N_O substitutional defect near the Al2O3/Al0.25Ga0.75N(0001) interface, 1.0 Å into amorphous Al2O3 from interface 1, Ga face (0001) of Al0.25Ga0.75N against Al2O3, site bonded to 2 Al + 1 Ga; HSE (remark: one site in one model; the glass itself may hold the carrier; a nearby site is lower; a lower state of another sort isn't counted; includes a wider rearrangement of the stack; not converged with the cell's size; this method missed its lab check; includes rebonding); vertical level above valence band of Al0.25Ga0.75N (charge +3 to +2) 2.63 eV; relaxation energy after the vertical transition (charge +3 to +2) 1.96 eV; mass-weighted displacement ΔQ between the charge states (+3/+2) 7.5 amu^½ Å
anatase-phase TiO2 with 1 Ti replaced by Zn and 2 O replaced by F in a cell of 16 formula units, lowest-energy config. found, stress = 0, SG P-4m2, ideal anatase axes, a ≤ b, single domain, const. strain, T = 0 K; GGA-PBEsol (remark: the same calculation in r2SCAN+rVV10 missed its lab check); mean static permittivity 48.2; static permittivity along a 58.7; static permittivity along b 58.7; static permittivity along c 27.4
reaction Si2Cl6* → 2 SiCl3* on Si-terminated PtSi(011) (axes b < a < c) precovered with 15.8 Si per nm², lateral cell area: 1.58 nm²; harmonic transition-state theory on RPBE//rev-vdW-DF2 (remark: the search may have missed a lower arrangement of the layer; DFT didn't follow the whole path; may be too fast, as any rise to the separated fragments isn't counted; the reactant is unbound in this method, so this means little); log10 of the forward rate constant in s⁻¹ (200 °C) -1.8; log10 of the forward rate constant in s⁻¹ (300 °C) 0.7; log10 of the forward rate constant in s⁻¹ (400 °C) 2.5
rutile GeO2 [P42/mnm], Zn on Ge's site, net spin 1 μB at charge -1 and 0 μB at charge -2; HISS (remark: such barriers missed their lab check, and real ones can be far lower); classical capture barrier from the configuration-coordinate curves (electron capture at charge -1) 2.20 eV; classical capture barrier from the configuration-coordinate curves (hole capture at charge -2) 0.10 eV; Marcus capture barrier (hole capture at charge -2) 0.07 eV
WN [Pm-3m], Fe migration by the interstitial mechanism; optB86b-vdW on r2SCAN geometries (remark: not checked against measurements; a lower path may be missing); migration barrier (in all three dimensions) 6.61 eV; solution energy at the highest saddle (against bulk Fe) 7.00 eV
amorphous indium zinc oxide with an atomic In:Zn ratio of 2:1, Zn atom (neighbours O at 1.97, 1.97, 1.99 and 2.04 Å; nearest metal In at 2.93 Å), defect-free, melt-quenched sample 8; r2SCAN ΔSCF (remark: not checked against measurements; a learned potential made the glass); core-level Zn 2p binding-energy shift (relative to its element's mean in the defect-free film) 0.25 eV
baddeleyite-type HfO2, defect pair of a Ti dopant on a Hf site and an interstitial H atom, total magnetic moment 1 μB for q = 0 and 0 μB for q = -1, metastable configuration at q = 0; DD-r2SCAN (remark: one charge is never the lowest (negative U); a lower electronic state was found; one vibration describes it poorly; such barriers missed their lab check, and real ones can be far lower); classical capture barrier from the configuration-coordinate curves (electron capture at charge 0) 0.67 eV; Marcus capture barrier (electron capture at charge 0) 0.14 eV
ZrC [Fm-3m], under uniaxial tension along [111], all other stress components relaxed; r²SCAN (remark: past the first instability in r2SCAN); strain energy (at 32.5% tensile strain) 1274.1 meV/atom; strain energy (at 35% tensile strain) 1423.9 meV/atom; strain energy (at 37.5% tensile strain) 1572.8 meV/atom; strain energy (at 40% tensile strain) 1718.1 meV/atom
NiSi [Pnma], randomly distributed substitutional Al on Si sites, 12.0 defects per 100 lattice sites, i.e. 24% of the Si sublattice; GGA-PBEsol (remark: a cell changed shape, which a film might not allow); density 5.98 g/cm³; volume change from the perfect crystal with as many sites (uncertain by 0.5 points or more) 1.6 %
[Ti(C7H4O3)(OH)4]²⁻ dissolved in water, octahedral, singlet, ligand bound by 1 carboxyl O and 1 phenolic O; ligand, in any protonation state: salicylate; B3LYP-D4/C-PCM with no outer waters; highest harmonic wavenumber 3815 cm-1
diamond cubic Si [Fd-3m], Ge on Si's site next to Zn on Si's site, net spin 1 μB at charge -1 and 0 μB at charge -2; HISS (remark: such values missed their lab check); relaxation energy (charge -1, from the geometry of charge -2) 0.19 eV; Huang Rhys factor (charge -1, from the geometry of charge -2) 8.2; effective phonon energy (charge -1, along the -1/-2 configuration coordinate) 23 meV; relaxation energy (charge -2, from the geometry of charge -1) 0.23 eV; Huang Rhys factor (charge -2, from the geometry of charge -1) 8.1; effective phonon energy (charge -2, along the -1/-2 configuration coordinate) 28 meV
amorphous gallium zinc oxide with an atomic Ga:Zn ratio of 2:1, Ga atom (with a share of the trapped electrons; neighbours O at 1.88, 1.93 and 1.95 Å; nearest metal Zn at 2.42 Å; 2.78 Å from the defect) at interstitial H (charge -1; as a hydroxyl; nearest metals Ga at 2.4 Å, Ga at 2.6 Å, Ga at 2.8 Å, Ga at 2.9 Å and Ga at 3.1 Å); r2SCAN ΔSCF (remark: not checked against measurements; a learned potential made the glass; metals trap two of the electrons; without the cell's charged background, about 0.2 eV higher per unit of positive charge); core-level Ga 2p binding-energy shift (relative to its element's mean in the defect-free film) -1.03 eV